DFT results

[As(C3H2O4)(OH)2]⁻ in aqueous solution, seesaw, singlet, ligand bound by 2 carboxyl O; ligand, in any protonation state: malonate
functional: ωB97M-V/SMD//B3LYP-D4 with no outer waters
HOMO energy: -9.569 eV
LUMO energy (may be a diffuse state): 1.051 eV
continuum solvation energy: -266.3 kJ/mol
dipole moment (about the center of mass): 9.12 D